Calculated properties

HSE06 gives cobalt antimonide (Co₃Sb) (Pm3̄m) a ΔHf of 0.44 eV atom⁻¹.
PET-OMAD-S (machine-learned potential) gives Bi6 Ga5 In2 P1 (R3m) a ΔHf of 0.06 eV atom⁻¹.
MACE-MPA-0 (machine-learned potential) predicts that CoPt3Ti3Al (C222) has a ΔHf of -0.76 eV atom⁻¹.
HSE06 gives Ag1 Ba4 Li3 Pd4 Zn4 (R3m) a ΔHf of -0.46 eV atom⁻¹.